DFT results

Task: estimate the r2SCAN+SOC result for In4GaTe3Se2 [R-3m] (remark: doubtful: it includes the strain energy of another functional's geometry).
Answer: formation energy per atom -0.40 eV atom⁻¹

Task: estimate the PET-OMat-S (machine-learned potential) result for TiPd₃Zn₂ intermetallic [No. 123].
Answer: volume 14.9 Å3/atom

Q: What does HSE06 give for a (110) slab of CsCl-type ScZn (film thickness 9.3 Å)?
A: The E_vac − EF is 3.91 eV.

Q: What does GGA-PBEsol give for yttrium scandium oxide (YScO₃) [No. 31]?
A: The calculated band gap is 2.17 eV.
Measurements on YScO3 (amorphous) find a band gap of 6.0 eV (film).

Q: What does rVV10 give for a two-dimensional crystal of vanadium palladium telluride (VPdTe₄) [No. 8] (1-layer)?
A: The energy of cleavage is 0.53 J m⁻².

Q: What does GGA-PBEsol give for BaSr₂Ag₁₂ intermetallic [No. 69]?
A: The mass density is 7.805 g/cm3, the average nearest-neighbor distance is 2.829 Å, the cell length a is 6.186 Å, the unit cell dimension b is 11.96 Å, the unit cell dimension c is 18.49 Å and the average distance between Sr and its 16 nearest neighbours is 3.523 Å.

Q: What does GGA-PBEsol give for the point defect Ni_Bi (site 2 of 2) in triclinic BiTaO₄ (Ni doping level: 12.5%)?
A: The M_tot per cell is 1 Bohr magnetons and the highest spin moment of any atom is 0.580 Bohr magnetons.

Task: estimate the r²SCAN result for a neutral Y-on-Cu antisite in YCuF6 [R-3] (32-atom cell).
Answer: M_tot per cell 6 Bohr magnetons and highest spin moment of any atom 1.266 Bohr magnetons

Q: What does r²SCAN give for a (101) slab of Sc₄ZrRu₅ intermetallic [No. 123] (film thickness 12.5 Å)?
A: The density of electronic states g(E) within roughly 0.2 eV on either side of the Fermi level is 0.767 states/eV per atom.

Task: estimate the SG4 result for the point defect Y_Pd in TaPd intermetallic [No. 129] (substituted fraction x = 1/16).
Answer: substitutional energy 2.41 eV

Q: What does PBEsol+DMFT give for Na substituting for Mg in MgV2O4 [I41/amd] (1 in 4) (remark: not the ground state)?
A: The largest persistent d-electron local moment in the paramagnet is 1.891 Bohr magnetons and the largest equal-time local magnetic moment of any d shell is 2.135 Bohr magnetons.

Q: What does HSE06 give for a (110) slab of MgSc₄Al₅ intermetallic [No. 123] (film thickness 8.9 Å) (remark: doubtful: it includes the strain energy of another functional's geometry)?
A: The surface energy per unit area is 1.16 J m⁻².

Task: estimate the PBEsol+DMFT result for CaCuO2 [P4/mmm].
Answer: largest persistent d-electron local moment in the paramagnet 0.218 Bohr magnetons and largest equal-time local magnetic moment of any d shell 0.788 Bohr magnetons

Task: estimate the PBEsol+DMFT result for Ti₄CoPd intermetallic [No. 123].
Answer: largest persistent d-electron local moment in the paramagnet 0.373 Bohr magnetons, largest equal-time local magnetic moment of any d shell 1.671 Bohr magnetons and quasi-particle mass in units of the bare band mass 1.362

Q: What does r²SCAN give for the (010) surface of Cs5H4Br [C2/m] (9.1 Å film)?
A: The electron affinity (EA) is 0.47 eV.

Q: What does r2SCAN+SOC give for the neutral point defect V_Ag (next to 4 Te) in gold silver telluride (AuAg₅Te₈) [No. 82] (relative to the pure elements, supercell of 28 atoms) (remark: doubtful: it includes the strain energy of another functional's geometry)?
A: The E_f is 0.38 eV.